Calculated properties

MnS (space group P63/mmc) | r²SCAN+U | maximum local magnetic moment: 4.40 μB | magnetisation μ0M: 0.00 T | energetic preference for ferromagnetism over the lowest-lying alternative ordering: -127 meV per magnetic atom; vs measured: MnS (α, Fm-3m): ordered moment 5 μB (for Mn, 4.2 K)